Within PBE+D3, a sheet of BiSbSeTe2 (two layers, parallel, Te over Te) (remark: doubtful) is found to have an IP of 4.91 eV. Within LDA, a sheet of SnS2 (two layers, parallel, S over S) is found to have an IP of 6.87 eV. A 2D form of ordered In₀.₅Ga₀.₅Se (parallel bilayer, Se-on-Se stacking) was studied in LDA (remark: doubtful), where its IP equals 5.95 eV. Within r²SCAN+rVV10, a 2D form of indium(II) sulfide (parallel bilayer, S-on-S stacking) is found to have an IP of 6.48 eV. A 2D form of dibismuth triselenide (two monolayers stacked with a 180° twist, selenium above bismuth) was studied in PBE+D3(BJ), where its IP equals 5.58 eV. Within r²SCAN+D3(BJ), a 2D form of ordered In₀.₅Ga₀.₅S₀.₅Se₀.₅ (bilayer, 0° twist, S at the hollow site) (remark: doubtful) is found to have an IP of 5.52 eV. A 2D form of indium(II) selenide was studied in LDA, where its IP equals 6.11 eV. A 2D form of BiSbSe₃ (bilayer, 0° twist, Se over deeper-lying Se) was studied in HSE06 (remark: doubtful), where its IP equals 5.72 eV. A sheet of WSeTe (two layers, turned 180°, Te over Se) was studied in HSE06@PBE (remark: doubtful), where its IP equals 5.46 eV. A 2D form of diindium trisulfide (2L, θ = 180°, S atop S) was studied in HSEsol, where its IP equals 7.49 eV. A 2D form of PbHgTe₂ (bilayer, 0° twist, Te at the hollow site) was studied in rev-vdW-DF2 (remark: doubtful), where its IP equals 5.26 eV. A 2D form of BiAsSe₂Te (two monolayers stacked with a 180° twist, tellurium above selenium) was studied in LDA (remark: doubtful), where its IP equals 5.73 eV. A 2D form of MoSTe was studied in PBE+D3(BJ) (remark: doubtful), where its IP equals 4.46 eV. Within LDA, a sheet of HfSe2 (two layers, parallel, Se over a deeper Se) is found to have an IP of 5.67 eV. Within HSE06@PBE, a sheet of InGaSeTe (two layers, parallel, Se over a hollow) (remark: doubtful) is found to have an IP of 5.11 eV. Within PBE+D3(BJ), a 2D form of ordered GaSe₀.₅S₀.₅ (double layer, 180° relative rotation, S facing a hollow of the other layer) (remark: doubtful) is found to have an IP of 5.43 eV. Within optB88-vdW, a 2D form of ZrSSe (2L, θ = 180°, S atop S) (remark: doubtful) is found to have an IP of 6.03 eV. A 2D form of moly disulfide (2L, θ = 180°, S atop S) was studied in PBE+D3(BJ), where its IP equals 5.69 eV. A 2D form of tungsten(IV) telluride (2L, θ = 180°, Te atop Te) was studied in rev-vdW-DF2, where its IP equals 4.92 eV. Within PBE+D3(BJ), a 2D form of ordered HfNI₀.₅Br₀.₅ (2L, parallel, top-layer I over bottom-layer Hf) (remark: doubtful) is found to have an IP of 5.34 eV. Within MS2, a sheet of SbGaSe2Te (remark: doubtful) is found to have an IP of 4.48 eV. Within PBEsol+D3(BJ), a sheet of AsSbSe2Te (remark: doubtful) is found to have an IP of 5.49 eV. A 2D form of calcium dichloride (2L, parallel, top-layer Cl over bottom-layer Ca) was studied in PBE+D3(BJ), where its IP equals 8.02 eV. Within PBE+D3(BJ), a 2D form of GeScSbSe₄ (2L, parallel, top-layer Se over bottom-layer Sc) (remark: doubtful) is found to have an IP of 4.88 eV.